DFT results

ordered Sc0.8Al0.2N (I4/mmm, #139) (at 10 GPa) was studied in CHGNet 0.3.0 (machine-learned potential) (remark: without LO-TO splitting), where its highest phonon wavenumber at q = 0 (without LO–TO splitting) equals 690 1/cm. Ba4HfSnNb2O12 (P4/mmm) was studied in MACE-MPA-0 (machine-learned potential) (remark: without LO-TO splitting), where its highest phonon wavenumber at q = 0 (without LO–TO splitting) equals 677 1/cm. As2Te2O (R3m, #160) was studied in SevenNet-l3i5+D3(BJ) (machine-learned potential) (remark: without LO-TO splitting), where its highest phonon wavenumber at q = 0 (without LO–TO splitting) equals 290 1/cm. Within MACE-MPA-0 (machine-learned potential), HfZrSn2O8 (P2) (remark: without LO-TO splitting) is found to have a highest phonon wavenumber at q = 0 (without LO–TO splitting) of 713 1/cm. ordered AlP0.5Sb0.5 (P3m1, #156) (-1% uniaxial strain along [11-20]) was studied in PBEsol (remark: without LO-TO splitting), where its highest phonon wavenumber at q = 0 (without LO–TO splitting) equals 413 1/cm. SnCo3O4 (P3m1) was studied in PET-OMat-S (machine-learned potential) (remark: without LO-TO splitting), where its highest phonon wavenumber at q = 0 (without LO–TO splitting) equals 516 1/cm. Within LDA, B2 cobalt aluminide (remark: without LO-TO splitting) is found to have a highest phonon wavenumber at q = 0 (without LO–TO splitting) of 347 1/cm. Sb4O3S3 (C2, #5) was studied in MACE-MPA-0+D3(BJ) (machine-learned potential) (remark: without LO-TO splitting), where its highest phonon wavenumber at q = 0 (without LO–TO splitting) equals 575 1/cm.